{"compound": "HfV2H4", "space_group": "I4_1/a, no. 88", "system": "(100) biaxial strain, ε = +1%", "method": "DFT (PBE)", "volume per atom [Å^3/atom]": 8.3}